Simulation summary

- Ba2V2Se2OF2 (space group I4/mmm, tetragonal): MACE-MPA-0 (machine-learned potential) (remark: not the ground state) elastic constant C44 51.89 GPa, Poisson's ratio (Hill average) 0.268, longitudinal speed of sound in a polycrystal 5.184 km/s, transverse speed of sound in a polycrystal 2.917 km/s, elastic Debye temperature 353.8 K
- CsNaLi2Te2 (space group P4mm): PET-OMat-S (machine-learned potential) elastic constant C44 4.46 GPa, Poisson's ratio (Hill average) 0.283, longitudinal speed of sound in a polycrystal 2.657 km/s, transverse speed of sound in a polycrystal 1.462 km/s, elastic Debye temperature 150.9 K
- AuIn5S4Se4 (space group P-42m, tetragonal): PBEsol elastic constant C44 18.29 GPa, Poisson's ratio (Hill average) 0.304, longitudinal speed of sound in a polycrystal 2.999 km/s, transverse speed of sound in a polycrystal 1.590 km/s, elastic Debye temperature 178.1 K
- CdHg6Te7 (space group R3m, rhombohedral): PBEsol elastic constant C44 12.21 GPa, Poisson's ratio (Hill average) 0.349, longitudinal speed of sound in a polycrystal 2.826 km/s, transverse speed of sound in a polycrystal 1.362 km/s, elastic Debye temperature 140.1 K
- Sc4BiSb3S4 (space group I4mm, tetragonal): PET-OMat-S (machine-learned potential) elastic constant C44 24.09 GPa, Poisson's ratio (Hill average) 0.248, longitudinal speed of sound in a polycrystal 4.458 km/s, transverse speed of sound in a polycrystal 2.579 km/s, elastic Debye temperature 299.2 K
- Sr3Ca3SiS8 (space group R-3m, rhombohedral): SevenNet-0 (machine-learned potential) elastic constant C44 32.56 GPa, Poisson's ratio (Hill average) 0.272, longitudinal speed of sound in a polycrystal 5.597 km/s, transverse speed of sound in a polycrystal 3.131 km/s, elastic Debye temperature 352.0 K
- TiV2MoO6 (space group R3, rhombohedral): PET-OMat-S (machine-learned potential) elastic constant C44 78.53 GPa, Poisson's ratio (Hill average) 0.327, longitudinal speed of sound in a polycrystal 7.274 km/s, transverse speed of sound in a polycrystal 3.687 km/s, elastic Debye temperature 548.2 K
- Ta3W2Co (space group P4/mmm, tetragonal): EAM (force field) elastic constant C44 100.5 GPa, Poisson's ratio (Hill average) 0.318, longitudinal speed of sound in a polycrystal 4.298 km/s, transverse speed of sound in a polycrystal 2.220 km/s, elastic Debye temperature 293.2 K
- PbRuTeO6 (space group P312, trigonal): PBEsol elastic constant C44 41.09 GPa, largest spin moment on one atom 1.181 μB, Poisson's ratio (Hill average) 0.307, longitudinal speed of sound in a polycrystal 4.795 km/s, transverse speed of sound in a polycrystal 2.530 km/s, elastic Debye temperature 348.2 K
- Mo4Ru3Al (space group P4/mmm): PET-OMAD-S (machine-learned potential) elastic constant C44 139.7 GPa, Poisson's ratio (Hill average) 0.327, longitudinal speed of sound in a polycrystal 6.014 km/s, transverse speed of sound in a polycrystal 3.053 km/s, elastic Debye temperature 418.1 K
- ScAgS2 (space group P-421m, tetragonal): PET-OMat-S (machine-learned potential) elastic constant C44 39.24 GPa, Poisson's ratio (Hill average) 0.285, longitudinal speed of sound in a polycrystal 5.016 km/s, transverse speed of sound in a polycrystal 2.752 km/s, elastic Debye temperature 339.8 K
- BaNiIn (space group P-6m2, hexagonal): PBEsol elastic constant C44 10.51 GPa, Drude plasma energy (mean over directions) 4.098 eV, Drude plasma energy (in the basal plane) 4.426 eV, Drude plasma energy (along c) 3.346 eV, resistivity times mean free path, ρλ (mean over directions) 15.64 10⁻¹⁶ Ω m², resistivity times mean free path, ρλ (in the basal plane) 14.64 10⁻¹⁶ Ω m²
- CuAgZn2 (space group Fm-3m): N12 elastic constant C44 58.64 GPa, Poisson's ratio (Hill average) 0.380
- LiIrTe2 (space group P-3m1): LDA elastic constant C44 42.11 GPa, Poisson's ratio (Hill average) 0.225, longitudinal speed of sound in a polycrystal 3.538 km/s, transverse speed of sound in a polycrystal 2.107 km/s, elastic Debye temperature 254.5 K
- Mg2LaInSi (space group I4mm): PET-OMat-S (machine-learned potential) elastic constant C44 38.35 GPa, Poisson's ratio (Hill average) 0.254, longitudinal speed of sound in a polycrystal 4.663 km/s, transverse speed of sound in a polycrystal 2.677 km/s, elastic Debye temperature 306.3 K
- ordered Be2Ge0.5Sn0.5 (space group R-3m, rhombohedral): PET-OMAD-S (machine-learned potential) elastic constant C44 20.28 GPa, Poisson's ratio (Hill average) 0.392, longitudinal speed of sound in a polycrystal 5.052 km/s, transverse speed of sound in a polycrystal 2.133 km/s, elastic Debye temperature 296.1 K
- CaSnS2 (space group P4/mmm, tetragonal): PET-MAD-S 1.6 (machine-learned potential) elastic constant C44 19.01 GPa, Poisson's ratio (Hill average) 0.279, longitudinal speed of sound in a polycrystal 5.050 km/s, transverse speed of sound in a polycrystal 2.798 km/s, elastic Debye temperature 321.3 K
- LiBaInSb2 (space group I-4m2, tetragonal): PBEsol elastic constant C44 12.30 GPa, Poisson's ratio (Hill average) 0.303, longitudinal speed of sound in a polycrystal 3.238 km/s, transverse speed of sound in a polycrystal 1.721 km/s, elastic Debye temperature 186.3 K
- Na2HgSnSe4 (space group I-4, tetragonal): SevenNet-0 (machine-learned potential) elastic constant C44 9.05 GPa, Poisson's ratio (Hill average) 0.382, longitudinal speed of sound in a polycrystal 2.736 km/s, transverse speed of sound in a polycrystal 1.197 km/s, elastic Debye temperature 126.7 K
- ScInSe2 (space group R-3m, rhombohedral): PET-OMAD-S (machine-learned potential) elastic constant C44 27.89 GPa, Poisson's ratio (Hill average) 0.262, longitudinal speed of sound in a polycrystal 3.785 km/s, transverse speed of sound in a polycrystal 2.148 km/s, elastic Debye temperature 245.7 K
- MgAl2TiO6 (space group R3, rhombohedral): MACE-MPA-0 (machine-learned potential) elastic constant C44 89.51 GPa, Poisson's ratio (Hill average) 0.275, longitudinal speed of sound in a polycrystal 9.139 km/s, transverse speed of sound in a polycrystal 5.093 km/s, elastic Debye temperature 795.7 K
- AuSnSb (space group F-43m, cubic): PBEsol+D3 elastic constant C44 8.71 GPa, Poisson's ratio (Hill average) 0.420, longitudinal speed of sound in a polycrystal 3.256 km/s, transverse speed of sound in a polycrystal 1.212 km/s, elastic Debye temperature 140.4 K
- TiAuIn2 (space group P4/mmm, tetragonal): MACE-MPA-0 (machine-learned potential) elastic constant C44 42.05 GPa, Poisson's ratio (Hill average) 0.320, longitudinal speed of sound in a polycrystal 3.690 km/s, transverse speed of sound in a polycrystal 1.900 km/s, elastic Debye temperature 235.2 K
- CuIn3Sb2Te2 (space group P-4m2, tetragonal): PET-OMAD-S (machine-learned potential) elastic constant C44 26.29 GPa, Poisson's ratio (Hill average) 0.313, longitudinal speed of sound in a polycrystal 3.477 km/s, transverse speed of sound in a polycrystal 1.814 km/s, elastic Debye temperature 190.0 K